According to PBEsol (partly with r2SCAN force constants) + T-matrix and Boltzmann transport, a Pt-for-C substitution in 3C-silicon carbide (defect charge +2, concentration 1e20 cm⁻³, carrier-phonon scattering not included) (remark: the same calculation in r2SCAN missed its lab check on dopants that give free carriers; the defect's scattering is probably a little low; from a small supercell, whose images affect the defect strongly) has a lattice thermal conductivity at 200 K of 185 W/(m K), a lattice thermal conductivity at 400 K of 135 W/(m K) and a lattice thermal conductivity at 600 K of 104 W/(m K).